crystal	system	theory	remark	thermodynamic threshold (T = 0 K) [eV]
electron-induced breakup of a free IrS3 molecule into structurally rearranged IrS2⁺, a neutral sulfur atom and 2 outgoing electrons	-	B2GP-PLYP-D3(BJ)//ωB97X-D3(BJ)	not checked against measurements; a ground state's spin is unsure	13.12
the gas-phase dissociative ionization e⁻ + TaO2(OH) → TaO(OH)⁺ + O + 2 e⁻	-	CCSD(T)//ωB97X-D3(BJ)	not checked against measurements	14.22
dissociative ionization of gas-phase SiHF2 by electron impact to give SiHF⁺ + F + 2e⁻	-	PBE0-D3(BJ)//ωB97X-D3(BJ)	not checked against measurements	14.55
PH2⁻ + SH channel of dissociative attachment to PH2(SH) in the gas phase	-	r²SCAN-D4//ωB97X-D3(BJ)	not checked against measurements	1.57
gas-phase ion-pair formation e⁻ + nBuNH2 → nPr⁻ + CH2NH2⁺ + e⁻	parent molecule: butylamine	ωB97M-V//ωB97X-D3(BJ)	not checked against measurements	9.72
gas-phase dissociative electron attachment e⁻ + ZnMe(SiCl3) → ZnMe⁻ + SiCl3	-	r²SCAN-D4//ωB97X-D3(BJ)	not checked against measurements	2.17
gas-phase dissociative electron attachment e⁻ + Mo(O)MeCl → MoMeCl⁻ + O	-	PBE0-D3(BJ)//ωB97X-D3(BJ)	not checked against measurements	4.95
gas-phase dissociative electron attachment e⁻ + Ru(OMe)2 → Ru(OMe)⁻ + OCH3	-	r²SCAN-D4//ωB97X-D3(BJ)	not checked against measurements; a ground state's spin is unsure	2.49